crystal	space group	system	theory	remark	result
Rh	Fm-3m	-	LAK	not checked against measurements	Fermi surface area (both spin channels included) 95.4 Å⁻²; mean Fermi velocity v_F 7.03 ×10⁵ m/s; DOS at E_F 1.23 states/(eV atom)
tetragonal dicobalt boride (Co2B)	#140	-	r2SCAN+rVV10//rev-vdW-DF2	not checked against measurements	Gibbs free energy of formation at 200 °C (harmonic approximation) -0.235 eV per atom; Gibbs free energy of formation at 300 °C (harmonic approximation) -0.238 eV per atom; Gibbs free energy of formation at 400 °C (harmonic approximation) -0.240 eV per atom
indium gallium oxide (amorphous, 3 In per 1 Ga)	-	O atom (bonded to 1 In and 2 Ga; 3.07 Å from the defect) at interstitial H (charge -1; as a hydroxyl; nearest metals In at 2.6 Å, Ga at 2.6 Å, In at 2.8 Å, In at 2.8 Å and In at 3.1 Å)	HSE06 on r2SCAN geometries	such values missed their lab check; a learned potential made the glass; it may ionize in a larger cell; metals trap two of the electrons, and in HSE06 such forms are almost never as stable as charge +1; includes a lasting rearrangement of the glass	¹⁷O quadrupole coupling C_Q (eQV_zz/h) 5.24 MHz
substrate-free ultrathin film of anatase-type TiO2 (parent space group I41/amd, (112) orientation, 6 cation layers)	-	after adsorption of 3 HF per 29 Å² on each of the two surfaces	one-shot HSE06 on r2SCAN+rVV10 orbitals and geometries	not checked against measurements; some molecules are loosely bound and turn easily; sensitive to the arrangement of H; one-shot gaps come out too wide in this compound; the k-mesh can miss a band edge	E_ea averaged over the two sides 4.48 eV; computed VBM–CBM gap (counting any surface states) 4.34 eV
the gas-phase reaction SiFI3 → SiFI2 + I	-	-	r2SCAN-D4//PBE0-D3(BJ)	-	ΔH_r(T = 298 K) 273.1 kJ/mol
wurtzite-structure GaN with 8.33% of its cation sites occupied by Lu	-	zero stress, single Ga44Lu4N48 SQS, monodomain state	HSE06	the same calculation in r2SCAN+rVV10 missed its lab check	piezoelectric strain coefficient d33 4.3 pm/V; piezoelectric strain coefficient d31 -2.0 pm/V; piezoelectric strain coefficient d15 -3.1 pm/V; effective d33,f of a film clamped by its substrate, along c 3.02 pm/V
a free-standing (001) film of 6 cation layers cut from polar orthorhombic (Pca21) Hf0.5Zr0.5O2	-	polar axis c, Hf and Zr in alternate planes, with 2 HF taken up on each face per 26 Å² cell, faces named by its polarization as cut	PBEsol on r2SCAN+rVV10 geometries	not checked against measurements; the film left that phase as it relaxed, and what it became depends on the search; sensitive to the arrangement of H	vacuum level difference between the polar faces (positive minus negative) 0.00 eV
reaction Mo(CH2CHCH2)Cp(CO)2(g) + 4 N2H4(g) → Mo(s) + 8 HCN(g) + 2 CO(g) + 9 H2(g)	-	-	RPBE//rev-vdW-DF2	this method missed its lab check, putting depositions too far uphill	electronic contribution to the reaction energy 9.27 eV; reaction free energy at 200 °C with each gas at 1 bar -2.75 eV; reaction free energy at 300 °C with each gas at 1 bar -4.72 eV; reaction free energy at 400 °C with each gas at 1 bar -6.71 eV